With r2SCAN+rVV10, we obtain for a (100)-oriented surface of HgCdPCl (space group Pna2_1) a surface energy σ of 0.35 J m⁻².

With r2SCAN+U, we obtain for the (011) surface of Ca2FeCrO5 (space group Pnma) a surface energy σ of 1.43 J m⁻².